First-principles data

We ran r2SCAN+rVV10 on the reaction Hf(NMe2)4 → C8H23HfN4* + H* (by C-H scission; Hf(NMe2)4 = tetrakis(dimethylamido)hafnium) at a full inhibitor layer of butylamine (bound by BuNH2 → C4H10N* + ½ H2; 6.1 per nm²), less one molecule per cell, on bare Cu(111) surface (cell footprint 1.48 nm²) and found that its Bader charge of the reacting Cu atom at the transition state is 0.04 e, its Bader charge of the reacting C atom at the transition state is 0.50 e and its Bader charge of the reacting H atom at the transition state is -0.23 e.